First-principles data

Task: estimate the r2SCAN result for hafnium nitride [P-6m2] (remark: the crystal is unstable).
Answer: energy given off on taking up solid Ni 1.70 eV per Ni atom

Q: What does r2SCAN give for tungsten carbide [R3m] (remark: the crystal is unstable)?
A: The energy given off on taking up solid Ni is 0.04 eV per Ni atom.

Task: estimate the r2SCAN result for AlO₄W [C2/m].
Answer: energy given off on taking up solid Ni 0.00 eV per Ni atom and mass that the first step takes up as Ni 0.0 %

Q: What does r2SCAN give for C₂TiW [P6₃/mmc]?
A: The energy given off on taking up solid Ni is 0.00 eV per Ni atom and the mass that the first step takes up as Ni is 0.0 %.

Q: What does r2SCAN give for BeAl2O4 [Pnma]?
A: The energy given off on taking up solid Ni is 0.00 eV per Ni atom and the mass that the first step takes up as Ni is 0.0 %.

Q: What does r2SCAN give for Al₅O₉W [P-3] (remark: the crystal is unstable)?
A: The energy given off on taking up solid Ni is 0.85 eV per Ni atom.

Task: estimate the r2SCAN result for Al₇O₁₂Sc [R-3].
Answer: energy given off on taking up solid Ni 0.00 eV per Ni atom and mass that the first step takes up as Ni 0.0 %